Formula & System & Method & Remark & Result \\
\hline
Pd segregated to the (213̄1) twin boundary of hcp Ru & one solute atom per 0.93 nm² & DFT-r2SCAN & not checked against measurements; the host has moments that may be an artifact & free-surface segregation energy from a substitutional site in bulk Ru (negative if bound) (solute at its most stable site on either fracture surface) -1.45 eV \\
Ag at the Ru(0001)/TiN(111) coincidence interface with N-terminated TiN & one solute atom per 1.01 nm², matched at 16:13 surface cells, rotated by 13.9°, TiN strained by 0.3% and 0.3% & DFT-r2SCAN & not checked against measurements; an idealized interface, with no sites tried inside the TiN & free-surface segregation energy from a substitutional site in bulk Ru (negative if bound) (solute on the Ru fracture surface) -1.91 eV \\